First-principles data

DFT (LDA) run on Al2Li3 (R-3m) (remark: doubtful: it includes the strain energy of another functional's geometry) finished: heat of formation = -0.21 eV/atom
DFT-PBEsol run on MgZnO2 (Cm), (010) surface, 4.9 Å film finished: IP = 5.66 eV